Computed values

the decomposition of surface-bound SiH4 to surface-bound SiH3 and hydrogen adatom on Mo(111) was studied in r2SCAN+rVV10//rev-vdW-DF2 (remark: not checked against measurements), where its reaction energy (each species adsorbed separately) equals -2.08 eV. Within r²SCAN, N on O's site next to a vacancy of O in Cu2O (Pn-3m) (charge -1, atom: N with 4 Cu at 1.81 Å, part of the defect) (remark: the vacancy's electrons may be shared out unevenly) is found to have a Bader charge of N (ground state) of -1.16 e. initially bare anatase TiO2(101), after replacing 0.9 O per nm² by 2 Br each (1.16 nm² cell) was studied in r2SCAN+rVV10, where its number of broken back bonds in the cell equals 0.0. Within r²SCAN, Pca2₁ Hf0.5Zr0.5O2 with Ga on 3.12% and Ta on 3.12% of the cation sites (stress-free, one quasi-random Hf15Zr15GaTaO64 cell, single domain, axis 1 the long one and 3 along the polarization as counted from fluorite) (remark: not checked against measurements) is found to have a piezoelectric constant d33 of -1.7 pm/V, a piezoelectric constant d31 of -5.6 pm/V, a piezoelectric constant d32 of -2.2 pm/V, a piezoelectric constant d15 of -4.6 pm/V, a piezoelectric constant d24 of 8.3 pm/V and a piezoelectric constant d33,f of a clamped film (along c) of -3.82 pm/V. Within r2SCAN-D4//ωB97X-D3(BJ), the gas-phase dissociative electron attachment e⁻ + SiF3(NEt2) → SiF2(NEt2) + F⁻ (remark: not checked against measurements) is found to have a thermochemical threshold energy at 0 K of 3.52 eV. the surface step [AlH2(Me-amd)]_ads → [AlH2]_ads + [Me-amd]_ads on the Al/Co-terminated (110) facet of CoAl (Me-amd: N,N'-dimethylacetamidinate) was studied in optB88-vdW//rev-vdW-DF2 (remark: the same calculation in rev-vdW-DF2 missed its lab check; the path may rise further; a much lower path may exist; only an estimate, as no saddle converged), where its activation barrier from the adsorbed reactant equals 1.25 eV and its energy of the transition state relative to the gas-phase reactant equals -2.33 eV. Within LAK on r2SCAN geometries, an O atom (bonded to 1 In, 1 Ga and 1 Zn; 3.89 Å from the defect) at interstitial H (charge -1; as H on metal; nearest metals Zn at 1.6 Å, Zn at 1.8 Å, In at 2.7 Å, In at 2.7 Å and Zn at 3.2 Å) in amorphous InGaZnO4 (remark: such values missed their lab check; a learned potential made the glass; usually not the lowest form at this charge; includes a lasting rearrangement of the glass) is found to have a quadrupole coupling C_Q of ¹⁷O of 3.21 MHz. Within PBEsol at r2SCAN's lattice, Al on Si's site next to interstitial Li in alpha-quartz SiO2 (P3221) (charge 0, C2 symmetry, local vibrational mode: the only one, mostly of atoms other than the defect's Al, in a phonon gap) (remark: its lab check passed, but had no case like this) is found to have a harmonic wavenumber of 997 cm-1. Within ωB97M-V//ωB97X-D3(BJ), the gas-phase dissociative ionization e⁻ + SnCl4(SMe2) → SnCl4 + Me2S⁺ + 2 e⁻ (remark: not checked against measurements) is found to have a thermochemical threshold energy at 0 K of 9.05 eV. Within r2SCAN+rVV10//rev-vdW-DF2, the reaction Al(CH3CH(CH2)CH3)3* → Al(CH3CH(CH2)CH3)2* + CH3CH(CH2)CH3* on Al-terminated θ-CuAl2(001) (remark: the same calculation in rev-vdW-DF2 missed its lab check; no saddle, as the path falls straight to the products) is found to have an energy of the proposed path's top above the adsorbed reactant of 0.14 eV and an energy of the proposed path's top relative to the gas-phase reactant of -1.24 eV. Zn segregant at the Ta-terminated Cu(111)/WC-type TaN(0001) coincidence interface (one solute atom per 0.66 nm², matched at 4:3 surface cells, rotated by 30°, TaN strained by -0.6% and -0.6%) was studied in PBEsol (remark: the same calculation in r2SCAN missed its lab check; an idealized interface, with no sites tried inside the TaN; the conductor would break within itself first), where its Rice-Wang change in the work of separation per solute atom (negative if embrittling) (solute on the TaN fracture surface) equals -0.09 eV. non-defect Al-O bond near the interface of a-In3GaZn2O8 covered by a-Al2O3 (0.0 Å into the amorphous Al2O3 from interface 1, total charge 0, reaction: among the atoms of Al-O + H2, a step that breaks In-O, In-O, Zn-O, O-Al, O-Al, Al-O and H-H and forms Ga-H, Ga-O, In-H, Zn-O, Zn-O, O-Al, O-H and Al-O) was studied in HISS (remark: one path at one site in one model; may include a change elsewhere in the stack; not checked against measurements), where its reaction energy (final less initial state) equals 0.54 eV. the TaCl2 + OH⁺ product channel in the gas-phase dissociation of TaCl2(OH)⁺ was studied in ωB97M-V//ωB97X-D3(BJ) (remark: not checked against measurements; a ground state's spin is unsure), where its dissociation energy at 0 K equals 11.28 eV. A surface Hf atom (bonded to 6 O, and to F of the adsorbate; 1.9 Å below the adsorbate-free surface's top heavy atom) beside intact adsorbed hexafluoroacetylacetone (enol) on hydroxylated monoclinic HfO2(-111), with 2.3 terminal OH and 2.3 bridging OH per nm² (coverage 0.76 per nm²) was studied in r2SCAN ΔSCF on r2SCAN+rVV10 geometries (remark: its lab check passed, but had no case like this; at best metastable, as a reacted form is lower; a bond of the surface opens; less sure for a transition metal in a compound), where its core-level Hf 4f7/2 binding-energy shift (relative to the substrate's own line) equals 0.22 eV, its initial-state part of the Hf 4f7/2 shift (relative to the substrate's own line) equals 0.15 eV and its final-state (screening) part of the Hf 4f7/2 shift (relative to the substrate's own line) equals 0.07 eV. wurtzite AlN doped with 16.7% La on the cation sites (stress-free, one quasi-random Al40La8N48 cell) was studied in r²SCAN, where its longitudinal sound speed along c at open circuit equals 8.74 km/s. The etch step (*N)2(*NH)SiF + H2S(g) → (*N)2SiF(SH)···*NH2 (H2S adding across the Si-N back bond (to *NH)) on β-Si3N4(0001) surface with 6.0 NH2 groups and 6.0 NH groups per nm² (1.50 nm² cell) was studied in RPBE//r2SCAN+rVV10 (remark: not checked against measurements), where its adsorption energy before reaction (negative if bound) equals 0.01 eV and its reaction energy (from the separated reactants to the product) equals 1.67 eV. Within HSE06 on r2SCAN geometries, an In atom (bonded to 5 O; 3.36 Å from the defect) at interstitial H (charge +1; as a hydroxyl; nearest metals Zn at 2.3 Å, In at 2.6 Å, In at 2.7 Å, In at 2.9 Å and In at 2.9 Å) in non-crystalline In–Ga–Zn oxide with [In]:[Ga]:[Zn] = 2:1:1 (remark: such values missed their lab check, which had only other elements; a learned potential made the glass; the sign means little, as η is near 1) is found to have a quadrupole coupling C_Q of ¹¹⁵In of -159 MHz. the oxidative attack of HO2⁻ on the Si–Si bond of the Si(SiH3)(OH)F–SiH3 cluster model of Si in water (3 further explicit waters, etchant at 1 mol/L, multistep oxidation) was studied in r2SCAN-D4/SMD//B3LYP-D4 (remark: this method missed its lab check), where its Gibbs energy of the reactant complex relative to the separated reactants (25 °C) equals -28.5 kJ/mol, its Gibbs energy of the first transition state relative to the separated reactants (Si-O forms and 2 H transfers, 25 °C) equals 8.3 kJ/mol, its Gibbs energy of the intermediate relative to the separated reactants (adduct, 25 °C) equals -34.0 kJ/mol, its Gibbs energy of the second transition state relative to the separated reactants (Si-O forms, Si-Si breaks and O-O breaks, 25 °C) equals -38.4 kJ/mol and its Gibbs energy of the product complex relative to the separated reactants (25 °C) equals -559.4 kJ/mol. An O atom (bonded to 1 H at 0.97 Å, 1 Ti at 2.06 Å and 1 Zr at 2.12 Å; bonded to the added H; 1.9 Å into the monoclinic ZrO2(010) from the electrode's outer plane) at interstitial H (2.0 Å into the monoclinic ZrO2(010) from the electrode's outer plane) in a stack of (010)-oriented monoclinic ZrO2 between two (001)-oriented TiN electrodes with O added at an areal density of 5.5 nm⁻² was studied in r2SCAN ΔSCF (remark: atoms' shifts narrowly missed their lab check; one small model of the interface), where its core-level O 1s binding-energy shift (relative to the same atom without the defect) equals 1.93 eV. the gas-phase dissociative electron attachment e⁻ + GeF(dmamp) → Ge(dmamp)⁻ (rearranged) + F (dmamp: 1-dimethylamino-2-methyl-2-propoxo) was studied in ωB97M-V//ωB97X-D3(BJ) (remark: not checked against measurements), where its thermochemical threshold energy at 0 K equals 5.65 eV. Within scalar-relativistic MP2, an isolated Cl⁰–Ta⁰ atom pair (lowest electronic state found, spin-unrestricted) (remark: unlike r2SCAN's) is found to have a net number of unpaired spins (0.7 Å apart) of 0.00, a net number of unpaired spins (1.3 Å apart) of 2, a net number of unpaired spins (1.4 Å apart) of 2, a net number of unpaired spins (1.5 Å apart) of 2 and a net number of unpaired spins (1.6 Å apart) of 2. R3m InGaZnO4 with 25% of the Ga atoms replaced by Sn (3.1×10²¹ cm⁻³) (crystal with Ga and Zn in separate layers, periodic array of neutral dopants, at the undoped r2SCAN lattice, no spin-orbit coupling) was studied in r²SCAN (remark: the same calculation in HSE06 missed its lab check), where its rise of the absorption edge (undoped host with as many electrons in rigid bands) equals 1.984 eV, its optical effective mass (undoped host with as many electrons in rigid bands) equals 0.659 m_e and its unscreened plasma energy (undoped host with as many electrons in rigid bands) equals 2.53 eV. Within r²SCAN, Mo_Ga in zinc blende GaAs (F-43m) is found to have a distance from the Mo atom to its nearest neighbour, As (charge +1) of 2.48 Å, a displacement of the Mo atom from the lattice site (charge +1) of 0.09 Å, a distance from the Mo atom to its nearest neighbour, As (charge -1) of 2.42 Å and a displacement of the Mo atom from the lattice site (charge -1) of 0.01 Å. gaseous W(cyclo[NSiH2NHSiH2])Cl4 was studied in ωB97M-V//ωB97X-D3(BJ), where its ground-state spin multiplicity equals 2. SiBr2I* → SiBr2* + I* on the Si-terminated (10-11) surface of hexagonal MoSi2 was studied in RPBE//rev-vdW-DF2 (remark: not checked against measurements; the surface itself rearranges), where its reaction energy (each species adsorbed separately) equals -0.78 eV. Within HSE06, the polar Pca2₁ phase of HfO2 with 18.8 cat.% In and compensating vacancies on 4.69% of O sites (stress-free, one quasi-random Hf26In6O61 cell, single domain, axis 1 the long one and 3 along the polarization as counted from fluorite) (remark: not checked against measurements; the polar phase is strongly distorted; functionals disagree widely) is found to have a piezoelectric constant d33 of 1.2 pm/V and a piezoelectric constant d33,f of a clamped film (along c) of 0.35 pm/V. the elementary step RhCl(PF3)2* + Si* ⟶ Rh(PF3)2* + SiCl* on Si-precovered Rh(111) at 10.2 Si per nm² (1.57 nm² cell) was studied in rev-vdW-DF2 (remark: the barrier may be too low, as DFT didn't follow the whole path), where its Rh-Cl distance in the transition state (breaking bond) equals 3.02 Å, its Cl-Si distance in the transition state (forming bond) equals 2.60 Å, its magnitude of the transition state's imaginary frequency (rigid slab) equals 77 cm-1, its net Bader charge on the adsorbate in the transition state equals -0.39 e and its zero-point correction to the forward barrier equals -0.01 eV. an isolated I⁰–Cs⁰ atom pair (lowest electronic state found, positive if the Cs end is positive) was studied in scalar-relativistic r2SCAN, where its dipole moment (0.35 Å apart) equals 0.64 D, its dipole moment (0.4 Å apart) equals 0.36 D, its dipole moment (0.45 Å apart) equals 0.39 D, its dipole moment (0.5 Å apart) equals -0.24 D, its dipole moment (0.6 Å apart) equals 0.57 D and its dipole moment (0.7 Å apart) equals -0.11 D. Within ωB97M-V//ωB97X-D3(BJ), cleavage of the WFCl3–F bond in gas-phase WF2Cl3 (remark: not checked against measurements) is found to have a bond dissociation energy at 0 K of 4.52 eV. Within DD-RSH-CAM, Mo_i in diamond-cubic Ge (Fd-3m) (remark: an unsure finite-size correction; a lower state may be missing; this method missed its lab check on levels) is found to have a zero phonon line (electron capture at charge +1) of 0.40 eV, a relaxation energy (electron capture at charge +1) of 0.08 eV, a mean phonon energy (electron capture at charge +1) of 21 meV, a lower bound on the Huang Rhys factor (electron capture at charge +1) of 3.9, a classical barrier to nonradiative capture (electron capture at charge +1) of 0.31 eV and an emission peak if radiative (electron capture at charge +1) of 0.32 eV. An O atom (neighbours Zn at 1.87 Å (which has 3 O), Zn at 1.97 Å (4 O), In at 2.05 Å (6 O); 4.19 Å from the defect) at an O vacancy holding one H (charge 0; as H on metal; the missing O was bonded to 1 Ga and 2 Zn; nearest metals Ga at 1.8 Å, Zn at 2.1 Å, Zn at 2.7 Å, Zn at 2.8 Å and Zn at 3.7 Å) in non-crystalline In–Ga–Zn oxide with [In]:[Ga]:[Zn] = 1:1:2 was studied in r²SCAN (remark: a learned potential made the glass; it may ionize in a larger cell; this form is never the stable one in HSE06), where its net s spin on the atom (in its PAW sphere) equals 0.006 electrons and its net p spin on the atom (in its PAW sphere) equals 0.056 electrons. Within r2SCAN + Boltzmann transport, Al-terminated CsCl-type NiAl(100) with an ordered adlayer of one O atom per primitive surface cell (primitive surface cell) (remark: this method missed its lab check on pure metals; the layer's order was imposed; the layer has no moiré or disorder to scatter from) is found to have a diffuseness 1 - p of electron scattering (share of drift momentum lost, 0 if specular) of 0.340 and an added resistivity times thickness per surface of a thick film of 3.87 μΩ cm nm.